Q: What does rev-vdW-DF2//r2SCAN+rVV10 give for a neutral Te atom on Ge's site in hydrogen-terminated Ge(111) surface (1.25 nm² cell) (remark: r2SCAN+rVV10 missed its lab check; includes a rearrangement of the surface)?
A: The segregation energy from the eighth atomic layer to the second atomic layer (negative if favourable) is -0.96 eV and the segregation energy from the eighth atomic layer to the third atomic layer (negative if favourable) is -0.89 eV.